Simulation summary

The band of the N-H stretch of hydrogen-bonded NH2 bonded to Hf and Si (one mode per cell) at the reacting site after the step N-HfCl3* + NH3 → N-HfCl2(NH2)* + HCl (earlier: HfCl4 binds at N-H and loses Cl as HCl) on (0001)-oriented β-Si3N4 with 6.0 NH2 and 6.0 NH surface species per nm² (cell area 1.5 nm²) was studied in DFT-PBEsol (remark: the product may have lower forms), where its mean bond distance of the stretching bonds equals 1.052 Å.

Within ωB97M-V/SMD//B3LYP-D4 with no outer waters, the aqueous conversion of [Cd(C3H4N2)(H2O)5]²⁺ (octahedral, singlet, ligand bound by 1 ring N, protonated at ring N) to [Cd(C3H4N2)(H2O)6]²⁺ (pentagonal bipyramidal, singlet, ligand bound by 1 ring N, protonated at ring N) (balanced by liquid water; ligand, in any protonation state: pyrazole) (remark: not checked against measurements) is found to have a standard Gibbs energy change at 25 °C of 7.2 kJ mol⁻¹.

Within ωB97M-V//ωB97X-D3(BJ), the gas-phase dissociation Si(CH2SiMe3)F3 → Si(CH2SiMe3)F2 + F (remark: not checked against measurements) is found to have an energy required to break the bond at T = 0 K of 7.06 eV.

An O atom (of a hydroxyl; neighbours Ga at 1.90 Å (which has 4 O), Zn at 2.14 Å (4 O), Zn at 2.33 Å (4 O); H at 0.989 Å; 0.99 Å from the defect) at interstitial H (charge +1; as a hydroxyl; nearest metals Ga at 2.4 Å, Ga at 2.6 Å, Zn at 2.6 Å, Zn at 2.6 Å and Zn at 2.6 Å) in amorphous Ga-Zn oxide (Ga:Zn = 1:1) was studied in DFT-r2SCAN (remark: not checked against measurements; a learned potential made the glass; includes a lasting rearrangement of the glass; without the cell's charged background, about 0.2 eV higher per unit of positive charge; with the core hole its sign may differ), where its initial-state O 1s core-level binding energy shift relative to the O average in the defect-free film equals 0.66 eV and its initial-state ΔBE(O 1s) vs. the same atom without the defect equals 0.48 eV.

Within RPBE on rescaled r²SCAN geometries, a free-standing [110] NW (diameter 0.63 nm) of Rh (No. 225) (6-atom repeat unit) (remark: not checked against measurements) is found to have a formation energy per atom relative to the parent bulk crystal at 0 K of 1.190 eV per atom and an energy relative to bulk, normalised to the nominal surface area (T = 0 K) of 2.11 J/m^2.

the reaction cyclo[C(C(CH)(CH3))CHCHC(CH3)CHCH]* + O* → cyclo[C(C(CH)(CH3))CHCHC(CH2)CHCH]* + OH* on Ru(10-11) was studied in r²SCAN+rVV10//rev-vdW-DF2 (remark: the same calculation in rev-vdW-DF2 missed its lab check), where its activation energy relative to the separately adsorbed reactants equals 1.09 eV.

InSb (No. 216) (under uniaxial tension along [110], all other stress components relaxed) was studied in DFT-r2SCAN, where its strain energy at 15% tensile strain equals 110.7 meV per atom, its strain energy at 17.5% tensile strain equals 142.5 meV per atom, its strain energy at 20% tensile strain equals 175.4 meV per atom, its strain energy at 22.5% tensile strain equals 208.1 meV per atom, its strain energy at 23.8% tensile strain equals 224.0 meV per atom and its strain energy at 25% tensile strain equals 238.9 meV per atom.

Within harmonic transition-state theory on r²SCAN+rVV10//rev-vdW-DF2, the reaction MoI4* + SiCl3* → MoI3* + SiCl3I* on the Si-terminated Mo3Si(110) surface (remark: the same calculation in rev-vdW-DF2 missed its lab check on barriers; an adsorbed state has a lower form, perhaps behind a barrier; a lower minimum than the products' lies just after the saddle) is found to have a lg(k_rev/s⁻¹) at 300 °C, site-normalised, unit coverages of 10.5.

In-doped wurtzite Al0.67Sc0.33N with In on 16.7% of cation sites (zero stress, one Al24Sc16In8N48 SQS supercell, coherent switching path through the planar layered-hexagonal structure) was studied in DFT (LDA) (remark: the same calculation in r2SCAN+rVV10 missed its lab check; real films switch at far lower fields), where its intrinsic coercive field from max. dE/dP along the path, forward switching equals 12.0 MV/cm and its intrinsic coercive field for backward switching, from the steepest slope of the energy path equals 12.4 MV/cm.

Al on N's site in wurtzite AlN (P63mc) (charge -1, spin 1/2, about Cs symmetry, nucleus: Al with 3 N at 1.89 to 1.90 Å and 1 Al at 2.25 Å, 2.25 Å from the atom with the most spin) was studied in PBEsol on HSE06 geometries (remark: the isotropic part lacks core polarization), where its isotropic ²⁷Al HFCC equals -18.7 MHz and its ²⁷Al dipolar hyperfine coupling b (A_∥ = a_iso + 2b) equals -0.74 MHz.

The band of the O-H stretch of hydrogen-bonded OH bonded to Si (one mode per cell) at the reacting site before the step O-H* + O-Hf(NEtMe)3* → (O)2Hf(NEtMe)2* + HNEtMe (earlier: Hf(NEtMe)4 binds at O-H and loses NEtMe as HNEtMe) on amorphous SiO2 surface carrying 4.1 × 10¹⁴ OH/cm² (cell area 1.5 nm²) was studied in rev-vdW-DF2 (remark: not checked against measurements; one small patch, and a learned potential made the glass), where its integrated IR absorption intensity per cell, polarised along the surface normal equals 280 km/mol.

Within DFT-PBEsol, the band of the twist of GeH2 bonded to two Si (mixed with the wag of GeH2 bonded to two Si; 2 modes per cell) at the reacting site before the step H* + H* → H2(g) (with one atom from each of two neighbouring top atoms that aren't dimerised (GeH-H and GeH-H); each site atom also has an outer H) on H-terminated Si(001)-(2×1) (cell area 2.4 nm²) (remark: not checked against measurements) is found to have an integrated IR absorption intensity per cell, polarised along the surface normal of 0.0 km/mol.